DFT results

We ran r2SCAN on AlLuY2O6 (space group R-3) ((10-10) in-plane biaxial strain of +1%) and found that its lattice constant c is 13.46 Å, its density is 6.443 g/cm³, its mean distance to the nearest neighbour is 2.017 Å, its shortest distance from Lu to its first shell of neighbours is 2.189 Å, its longest distance from Lu to its first shell of neighbours is 2.205 Å and its strain normal to the (10-10) plane is -0.537 %.

Measurements on unstrained Ca2SiO4 (larnite, β, P21/c) find a density of 3.338 g/cm³ (298 K, X-ray diffraction). Measurements on unstrained Ca2SiO4 (α_HP, I4/mmm) find a = 3.564, c = 11.66 Å. When K2NiF4-type Ca2SiO4 (space group I4/mmm) (+1% biaxial strain in the (100) plane) is calculated with r2SCAN, the lattice constant c is 11.76 Å, the density is 3.814 g/cm³, the mean distance to the nearest neighbour is 1.952 Å, the shortest distance from Si to its first shell of neighbours is 1.771 Å, the longest distance from Si to its first shell of neighbours is 1.818 Å and the strain normal to the (100) plane is -0.698 %.

We ran HSE06 on KIF2 (space group P6_3/mmc) (remark: doubtful: two programs disagree under PBEsol) and found that its lattice constant c is 12.61 Å.

We ran PBEsol on LiRbO (space group P4/nmm) (remark: doubtful) and found that its lattice constant c is 8.146 Å.